## Ni2Pd2GeSi3 (No. 6), biaxially strained by -1% in the (001) plane
MACE-MPA-0 (machine-learned potential) results
energy relative to the unstrained structure: 1.758 meV per atom
average in-plane stress (σxx + σyy)/2 (tensile > 0): -2.085 GPa

## Al2In2BAs5 (No. 8), biaxially strained by -2% in the (001) plane
PBEsol results
energy relative to the unstrained structure: 6.802 meV per atom
average in-plane stress (σxx + σyy)/2 (tensile > 0): -2.440 GPa

## OsIrLi2O6 (No. 148), biaxially strained by -1% in the (0001) plane
SevenNet-0 (machine-learned potential) results
energy relative to the unstrained structure: 1.008 meV per atom
average in-plane stress (σxx + σyy)/2 (tensile > 0): -1.592 GPa

## Sn3Si4Ge7 (R3m), -1.6% biaxial strain in the (0001) plane
PBE results
energy relative to the unstrained structure: 6.069 meV per atom
average in-plane stress (σxx + σyy)/2 (tensile > 0): -2.361 GPa

## Sn2PbBaO6 (No. 38), (100) plane strained biaxially by -4.5%, remaining dimensions unchanged
r2SCAN results
energy relative to the unstrained structure: 78.43 meV per atom
average in-plane stress (σxx + σyy)/2 (tensile > 0): -22.23 GPa

## Mo2W2SSe7 (No. 8), biaxially strained by +1.5% in the (100) plane
CHGNet 0.3.0+D3(BJ) (machine-learned potential) results
energy relative to the unstrained structure: 6.200 meV per atom
average in-plane stress (σxx + σyy)/2 (tensile > 0): 3.193 GPa

## Nb2TaC3 (No. 71), biaxially strained by -3.6% in the (100) plane
MACE-MPA-0 (machine-learned potential) results
energy relative to the unstrained structure: 64.46 meV per atom
average in-plane stress (σxx + σyy)/2 (tensile > 0): -26.32 GPa

## cubic BaTiO3 (Pm-3m), +1% biaxial strain in the (001) plane
rigid-ion Morse (force field) results
energy relative to the unstrained structure: 1.611 meV per atom
average in-plane stress (σxx + σyy)/2 (tensile > 0): 1.986 GPa

## SnSSe, sheet, -1.5% uniaxial strain in its plane, at right angles to a shortest lattice vector
PBE results
energy relative to the unstrained structure: 1.960 meV per atom
in-plane uniaxial stress (+ tensile, − compressive): -0.938 N/m

## SnIn5 (No. 12), biaxially strained by +1.5% in the (010) plane
PET-OMat-S (machine-learned potential) results
energy relative to the unstrained structure: 2.217 meV per atom
average in-plane stress (σxx + σyy)/2 (tensile > 0): 0.792 GPa

## B11 TiAg (P4/nmm), +0.8% biaxial strain in the (110) plane
EAM (force field) results
energy relative to the unstrained structure: 0.530 meV per atom
average in-plane stress (σxx + σyy)/2 (tensile > 0): 0.489 GPa

## Ga7P3Sb4 (No. 160), uniaxially strained by +2% along [0001], zero transverse strain
BLYP+D3(BJ) results
energy relative to the unstrained structure: 3.843 meV per atom
tension-positive uniaxial stress: 2.406 GPa

## Zr2Ba3O7 (No. 139), +1.5% shear, axes [110] and [001]
PBEsol results
energy relative to the unstrained structure: 0.612 meV per atom
τ_shear: 0.815 GPa

## Al4P2AsSb (No. 25), uniaxially strained by +2% along [010], zero transverse strain
SevenNet-l3i5 (machine-learned potential) results
energy relative to the unstrained structure: 3.251 meV per atom
tension-positive uniaxial stress: 2.170 GPa

## ordered CdS0.5Se0.5 (No. 115), uniaxially strained by -2% along [100]
PBE results
energy relative to the unstrained structure: 1.809 meV per atom
tension-positive uniaxial stress: -0.941 GPa

## ScZnInO4 (R3m), +1.5% biaxial strain in the (0001) plane
rev-vdW-DF2 results
energy relative to the unstrained structure: 5.185 meV per atom
average in-plane stress (σxx + σyy)/2 (tensile > 0): 4.242 GPa